When Mo growth on Mo(110) by thermal ALD, half-cycle A: MoOCl3, half-cycle B: Al(CH3)3 (doses: 10 Pa for 2 s then 100 Pa for 10 s, with 5 s purges) is calculated with a mean-field microkinetic model on optB88-vdW//rev-vdW-DF2 (worse than guessing on published processes) (remark: this model missed its lab check; saturation is unsure, as dense layers rebuild the surface; no growth of Mo, with solid C favoured; that may be false, as this functional puts deposition too far uphill), the net Mo growth per cycle (200 °C) is 0.00 atoms/nm², the net Mo growth per cycle (300 °C) is 0.00 atoms/nm² and the net Mo growth per cycle (400 °C) is 0.00 atoms/nm².